Simulation summary

Cl_Cu at the Al-terminated θ-CuAl$_{2}$(001)/O-terminated α-quartz SiO$_{2}$(0001) coincidence interface, interfacial solute density of one atom per 1.08 nm², 3:5 surface cells in coincidence at 15°, SiO$_{2}$ side strained by 3.5% and -0.4% by r2SCAN (remark: not checked against measurements; an idealized interface, with no sites tried inside the SiO2; the partner has distorted; a lower structure may exist; the conductor would break within itself first; the fracture surfaces are metastable; the bare oxygen-rich face may have a lower form) -> free-surface segregation energy from its most stable form, off the lattice sites beside an empty Cu site, in bulk CuAl2 (negative if bound) (solute on the CuAl2 fracture surface) -3.20 eV
sulfur substituting for copper at the coincidence interface between Al-terminated θ-CuAl$_{2}$(001) and Ta-terminated WC-type TaN(0001), interfacial solute density of one atom per 1.08 nm², 3:15 surface cells in coincidence at 15°, TaN side strained by 0.1% and -3.7% by r2SCAN (remark: not checked against measurements; an idealized interface, with no sites tried inside the TaN; the fracture surfaces are metastable; may depend strongly on the coverage; the host has moments that may be an artifact; the conductor would break within itself first) -> free-surface segregation energy from its most stable form, off the lattice sites beside an empty Cu site, in bulk CuAl2 (negative if bound) (solute on the CuAl2 fracture surface) -3.44 eV